Mn2O8Sn3 (space group C2/m) by DFT-r2SCAN → largest local magnetic moment (spin contribution) 4.292 μ_B
CrF6La (space group Fm-3m), neutral copper interstitial defect (Cu_i), supercell of 32 atoms by DFT-r2SCAN → largest local magnetic moment (spin contribution) 2.543 μ_B
VTeI (space group P21/m), sheet, 2 layers by HSEsol → largest local magnetic moment (spin contribution) 2.225 μ_B
2H-VS2 (space group P63/mmc), sheet, 1 layer by r2SCAN+rVV10 → largest local magnetic moment (spin contribution) 1.033 μ_B